Computed values

Calculations on the (11-20) facet of hafnium niobium aluminum carbide Hf3NbAl2C2 in P3m1 (6.4 Å film) with r²SCAN yield an average nearest-neighbor distance ⟨d_NN⟩ of 2.273 Å, a separation of the film's two opposite outermost atomic planes of 4.875 Å and a shortest interatomic distance d_min of 2.035 Å.
With optB88-vdW+SOC, we obtain for oxygen-site phosphorus (P(O)) (4-fold site) in strontium tin oxide in Imma (16.7% P) a net spin magnetisation per cell of 0.998 μB, a largest atomic spin magnetic moment of 0.346 μB and a largest orbital moment magnitude on any atom of 0.002 μB.
Calculations on cadmium monoxide (110) in I4/m (12.8 Å film) with HSE yield a surface energy per unit area of 0.42 J/m². In the lab, CdO (Fm-3m) shows a mean surface energy of 0.5 J/m² (rough surface enthalpy from heat of dissolution of powder, heat of solution calorimetry).
With HSE, we obtain for Pt4Lu3YLi4Ge4 in P-43m a volume of 16.7 Å3/atom.
Calculations on the (11-20) facet of lithium lutetium telluride LiLuTe2 in P-3m1 (6.3 Å film) with GGA-PBEsol yield an ionization potential of 5.06 eV.
Calculations on scandium-site tantalum (Ta(Sc)) in scandium molybdenum silicide Sc2MoSi2 in P4/mbm (1 in 12) with LDA yield a density of states N(E) averaged over approximately E_F ± 0.4 eV of 0.604 states/eV per atom.
Calculations on Ca2Cu3Zn in P63/mmc with GGA-PBEsol (remark: without LO-TO splitting) yield a highest phonon wavenumber at q = 0 (without LO–TO splitting) of 224 cm⁻¹.
Calculations on the (100) surface of Ga4GeSb2Te in I-42m (6.0 Å film) with HSE yield a conduction band minimum below the vacuum level of 4.29 eV.